DFT results

Compound & Space group & Theory & Result \\
\hline
LaAu2Ga & P6_3/mmc & DFT (r2SCAN) & gold electric field gradient (Vzz) 7.15 ×10²¹ V/m²; ηQ(Au) 0.00 \\
Sc2PtGe & P2_1/m & DFT (r2SCAN) & platinum electric field gradient (Vzz) 34.2 ×10²¹ V/m²; ηQ(Pt) 0.03 \\
La8RhPt2 & C2/m & DFT (r2SCAN) & platinum electric field gradient (Vzz) 21.5 ×10²¹ V/m²; ηQ(Pt) 0.41 \\
Fe6Rh5Pt & P2/m & DFT (r2SCAN) & platinum electric field gradient (Vzz) -2.73 ×10²¹ V/m²; ηQ(Pt) 0.74 \\
Gd2BiAuO6 & P-1 & DFT (r2SCAN) & gold electric field gradient (Vzz) 12.6 ×10²¹ V/m²; ηQ(Au) 0.65; absolute value of eQV_zz/h at the gold nucleus 167 MHz; highest Au NQR frequency 89.2 MHz \\
TaNi2Ir & Amm2 & DFT (r2SCAN) & iridium electric field gradient (Vzz) 17.3 ×10²¹ V/m²; ηQ(Ir) 0.09; absolute value of eQV_zz/h at the iridium nucleus 342 MHz; highest Ir NQR frequency 171 MHz \\
RbCeAuTe3 & Cmcm & r2SCAN+rVV10 & gold electric field gradient (Vzz) -5.40 ×10²¹ V/m²; ηQ(Au) 0.07 \\
V7Ir & I4/mmm & DFT (r2SCAN) & iridium electric field gradient (Vzz) 5.55 ×10²¹ V/m²; ηQ(Ir) 0.00; absolute value of eQV_zz/h at the iridium nucleus 110 MHz; highest Ir NQR frequency 54.8 MHz \\
HfAuZn & P63/mmc & DFT (r2SCAN) & hafnium electric field gradient (Vzz) -12.0 ×10²¹ V/m²; absolute value of eQV_zz/h at the hafnium nucleus 977 MHz; highest Hf NQR frequency 209 MHz; gold electric field gradient (Vzz) 31.8 ×10²¹ V/m²; ηQ(Au) 0.00 \\
Sr2MgIr2Ga & Ibam & DFT (r2SCAN) & iridium electric field gradient (Vzz) -4.49 ×10²¹ V/m²; ηQ(Ir) 0.96; absolute value of eQV_zz/h at the iridium nucleus 88.5 MHz; highest Ir NQR frequency 50.6 MHz \\
Rb2HgZn2Cl6 & P-1 & r2SCAN+rVV10 & mercury electric field gradient (Vzz) -5.51 ×10²¹ V/m²; ηQ(Hg) 0.84 \\
Nb5Rh4Au & P4/mmm & DFT (r2SCAN) & gold electric field gradient (Vzz) -20.1 ×10²¹ V/m²; ηQ(Au) 0.00; absolute value of eQV_zz/h at the gold nucleus 266 MHz; highest Au NQR frequency 133 MHz \\
C11H8BrHgI2N3O & C2/m & r2SCAN+rVV10 & mercury electric field gradient (Vzz) -37.4 ×10²¹ V/m²; ηQ(Hg) 0.81; absolute value of eQV_zz/h at the mercury nucleus 350 MHz; highest Hg NQR frequency 193 MHz; ηQ(O) 0.07 \\
Y3Rh & Cmcm & DFT (r2SCAN) & rhodium electric field gradient (Vzz) 9.04 ×10²¹ V/m²; ηQ(Rh) 0.25 \\
SrMg2PtZn & I4mm & DFT (r2SCAN) & platinum electric field gradient (Vzz) -14.7 ×10²¹ V/m²; ηQ(Pt) 0.00 \\
Cr2NiIr2 & C2/m & DFT (r2SCAN) & iridium electric field gradient (Vzz) -3.92 ×10²¹ V/m²; ηQ(Ir) 0.82; absolute value of eQV_zz/h at the iridium nucleus 77.3 MHz; highest Ir NQR frequency 42.8 MHz \\